First-principles data

Task: estimate the r2SCAN result for Cu15Al4 in P4/mmm (+3% biaxial strain in the (001) plane).
Answer: lattice parameter a 3.721 angstrom, c 17.11 angstrom, ρ_calc 7.439 g/cm^3, mean distance to the closest neighbouring atom 2.517 angstrom, shortest Cu–X distance (X in the first shell) 2.401 angstrom and longest Cu–X distance (X = first-shell neighbor) 2.631 angstrom

Q: What does PBEsol give for BaSb2 in P21/m (+1.2% uniaxial strain parallel to [001]) (remark: doubtful)?
A: The mean density of states in a window of roughly ±0.2 eV centred on EF is 0.148 states/eV per atom.

Task: estimate the r2SCAN result for Sn2GeSi3N8 in Pm (+1.2% uniaxial strain along [001]) (remark: doubtful).
Answer: hole eff. mass (directional harmonic avg.) 2.842 m0

Q: What does MACE-MPA-0 (machine-learned potential) give for SnSe2O6 in Pa-3?
A: The E_f is -1.22 eV/atom.